First-principles data

## Ga$_3$AuY$_2$ (No. 8)
r2SCAN results
remark: metallic, and in good metals electrons carry most of the heat
bulk over shear modulus: 1.70
longitudinal sound speed: 4.47 km/s
transverse sound speed: 2.57 km/s
mean sound speed: 2.85 km/s
Debye temperature: 311 K
minimum lattice thermal conductivity: 0.72 W/(m K)

## Ta$_2$CoF$_{12}$ (No. 2)
r2SCAN+U+rVV10 results
bulk over shear modulus: 1.41
longitudinal sound speed: 2.98 km/s
transverse sound speed: 1.80 km/s
mean sound speed: 1.99 km/s
Debye temperature: 251 K
minimum lattice thermal conductivity: 0.66 W/(m K)

## Nb$_2$InO$_6$ (No. 12)
r2SCAN results
remark: metallic, and in good metals electrons carry most of the heat
bulk over shear modulus: 1.68
longitudinal sound speed: 5.34 km/s
transverse sound speed: 3.08 km/s
mean sound speed: 3.42 km/s
Debye temperature: 427 K
minimum lattice thermal conductivity: 1.1 W/(m K)

## Os$_3$UB$_2$ (No. 191)
r2SCAN results
remark: metallic, and in good metals electrons carry most of the heat
bulk over shear modulus: 1.77
longitudinal sound speed: 5.44 km/s
transverse sound speed: 3.09 km/s
mean sound speed: 3.43 km/s
Debye temperature: 433 K
minimum lattice thermal conductivity: 1.2 W/(m K)

## Co$_2$K$_4$Rb$_2$O$_5$ (No. 136)
r2SCAN+U results
bulk over shear modulus: 4.09
longitudinal sound speed: 4.04 km/s
transverse sound speed: 1.73 km/s
mean sound speed: 1.96 km/s
Debye temperature: 214 K
minimum lattice thermal conductivity: 0.56 W/(m K)

## samarium oxysulfide (No. 164)
r2SCAN results
bulk over shear modulus: 1.88
longitudinal sound speed: 5.52 km/s
transverse sound speed: 3.08 km/s
mean sound speed: 3.43 km/s
Debye temperature: 391 K
minimum lattice thermal conductivity: 0.95 W/(m K)

## BaS$_4$O$_{13}$ (No. 15)
r2SCAN results
bulk over shear modulus: 1.74
longitudinal sound speed: 3.58 km/s
transverse sound speed: 2.04 km/s
mean sound speed: 2.27 km/s
Debye temperature: 277 K
minimum lattice thermal conductivity: 0.71 W/(m K)

## Mn2P5O16 (P2/c)
r2SCAN+U results
bulk over shear modulus: 1.27
longitudinal sound speed: 5.97 km/s
transverse sound speed: 3.70 km/s
mean sound speed: 4.08 km/s
Debye temperature: 513 K
minimum lattice thermal conductivity: 1.3 W/(m K)

## Sc2Cu2Zn (P4/mbm)
r2SCAN results
remark: metallic, and in good metals electrons carry most of the heat
bulk over shear modulus: 2.80
longitudinal sound speed: 4.96 km/s
transverse sound speed: 2.44 km/s
mean sound speed: 2.74 km/s
Debye temperature: 319 K
minimum lattice thermal conductivity: 0.84 W/(m K)

## Hf3NbRu4 (Pmmm)
r2SCAN results
remark: metallic, and in good metals electrons carry most of the heat
bulk over shear modulus: 2.29
longitudinal sound speed: 5.16 km/s
transverse sound speed: 2.71 km/s
mean sound speed: 3.03 km/s
Debye temperature: 354 K
minimum lattice thermal conductivity: 0.91 W/(m K)

## Ni$_4$Ti$_3$Si$_4$ (No. 71)
r2SCAN results
remark: metallic, and in good metals electrons carry most of the heat
bulk over shear modulus: 1.65
longitudinal sound speed: 7.66 km/s
transverse sound speed: 4.43 km/s
mean sound speed: 4.92 km/s
Debye temperature: 626 K
minimum lattice thermal conductivity: 1.7 W/(m K)

## Co$_8$NbHf$_2$Sc (No. 160)
r2SCAN results
remark: metallic, and in good metals electrons carry most of the heat
bulk over shear modulus: 2.21
longitudinal sound speed: 5.35 km/s
transverse sound speed: 2.84 km/s
mean sound speed: 3.17 km/s
Debye temperature: 398 K
minimum lattice thermal conductivity: 1.1 W/(m K)

## Ni2Pd2SnSi (P4mm)
r2SCAN results
remark: metallic, and in good metals electrons carry most of the heat
bulk over shear modulus: 3.74
longitudinal sound speed: 4.90 km/s
transverse sound speed: 2.18 km/s
mean sound speed: 2.45 km/s
Debye temperature: 301 K
minimum lattice thermal conductivity: 0.88 W/(m K)

## Y$_2$Si$_3$ (No. 63)
r2SCAN results
remark: metallic, and in good metals electrons carry most of the heat
bulk over shear modulus: 1.77
longitudinal sound speed: 6.16 km/s
transverse sound speed: 3.50 km/s
mean sound speed: 3.89 km/s
Debye temperature: 427 K
minimum lattice thermal conductivity: 0.99 W/(m K)

## BaSn(BO3)2 (R-3)
r2SCAN results
bulk over shear modulus: 2.51
longitudinal sound speed: 5.86 km/s
transverse sound speed: 2.99 km/s
mean sound speed: 3.35 km/s
Debye temperature: 425 K
minimum lattice thermal conductivity: 1.2 W/(m K)

## AuAgYSi$_2$ (No. 119)
r2SCAN results
remark: metallic, and in good metals electrons carry most of the heat
bulk over shear modulus: 2.05
longitudinal sound speed: 4.88 km/s
transverse sound speed: 2.65 km/s
mean sound speed: 2.96 km/s
Debye temperature: 334 K
minimum lattice thermal conductivity: 0.82 W/(m K)